Simulation summary

Crystal	System	Functional	Remark	Bader charge on the reacting O atom in the transition state [e]	Bader charge on the reacting H atom in the transition state [e]	Bader charge on the reacting Mo atom in the transition state [e]	Bader charge on the reacting C atom in the transition state [e]
non-crystalline SiO₂ with 4.1 surface OH groups per square nanometer	reaction O-H* + Mo(C6H6)2 → O-Mo(C6H6)(C6H6·H)* at a full inhibitor layer of acetic acid (bound by AcOH + OH* → C2H3O2* + H2O; 3.4 per nm²), lateral cell area: 1.45 nm²	r2SCAN+rVV10	one patch of a glass that a learned potential made; the slab has a lower form	-1.52	0.38	1.36	-0.29